First-principles data

[r2SCAN] amorphous ternary oxide containing indium and zinc in a mole ratio of 1 to 3, O atom (bonded to 1 In and 3 Zn; to 1 In and 4 Zn without the defect; 3.30 Å from the defect) at an O vacancy holding two H (charge +2; as one H on metal and a hydroxyl; the missing O was bonded to 1 In and 3 Zn; nearest metals Zn at 1.9 Å, Zn at 1.9 Å, In at 2.4 Å, Zn at 2.5 Å and Zn at 3.0 Å) (remark: not checked against measurements; a learned potential made the glass; without the cell's charged background, about 0.2 eV higher per unit of positive charge; with the core hole its sign may differ): ΔEB(O 1s, initial state) with respect to the pristine-film O average = -0.31 eV, change in the atom's initial-state O 1s binding energy on introducing the defect = 0.18 eV
[rev-vdW-DF2//r²SCAN+rVV10] Ir(111) with a terrace Br density of 3.9 per nm², etch step *IrBr2 + *Br → IrBr3(g) (the Ir is an adatom, and takes Br from the terrace), 1.02 nm² slab cell (remark: not checked against measurements; a structure isn't fully relaxed; its electronic state is in doubt; the open-shell product is less sure): desorption energy of the gas-phase product from its most stable adsorbed configuration found = 4.68 eV
[ωB97M-V/SMD//B3LYP-D4] cleavage of the Si–O bond by HF in water for the SiF3-OSi(OH)3 cluster model of SiO2, 3 additional explicit H₂O, etchant at 1 mol L⁻¹, associative reaction path (remark: this method missed its lab check): relative Gibbs energy of the pre-reactive complex (25 °C, separated reactants as zero) = 18.9 kJ mol⁻¹, free energy of TS1 (Si–F formation with H transfer) relative to the isolated reactants at 25 °C = 24.3 kJ mol⁻¹, G(first intermediate, adduct) − G(separated reactants) at 25 °C = -8.0 kJ mol⁻¹, ΔG_TS2 (Si-O bond forming + H transfer, T = 25 °C, relative to the free reactants) = 19.2 kJ mol⁻¹, free energy of intermediate 2 (an adduct) with respect to the isolated reactants at 25 °C = 12.4 kJ mol⁻¹, Gibbs free energy change for forming the third intermediate (adduct) from the isolated reactants at 25 °C = -7.8 kJ mol⁻¹
[r2SCAN] S at the Σ13 (431)[-111] symmetric tilt grain boundary in fcc Cu, areal solute density 1/0.98 nm⁻² (remark: not checked against measurements): energy change on moving the solute from a substitutional site in bulk Cu to the free-surface site where cleavage leaves it = -2.57 eV